Simulation summary

ZrNi2Rh [P4/mmm] by r²SCAN -> Zr-4d N(EF) per eV per Zr atom 0.16, Ni-3d N(EF) per eV per Ni atom 0.84, Rh-4d N(EF) per eV per Rh atom 0.51
Mg2Ir2B [Immm] by r²SCAN -> shear modulus 52.6 GPa, elastic modulus (E) 141 GPa, Poisson's ratio 0.34, mass per unit volume 10.2 g cm⁻³, inverse volume compressibility 145 GPa, universal anisotropy index (5G_V/GR + KV/KR − 6) 4.8